Computed values

α-aluminum oxide, defect pair of an oxygen interstitial and a substitutional yttrium impurity at the aluminum site ($\mathrm{O_{i}}$–$\mathrm{Y_{Al}}$), charge 0, atom: Y with 7 O at 2.08 to 2.36 Å, part of the defect / HSE06 ΔSCF on r2SCAN geometries (remark: such values missed their lab check, which had only other elements) / Y 3d core-level binding energy shift relative to substitutional Y on the Al site in charge state 0: -0.14 eV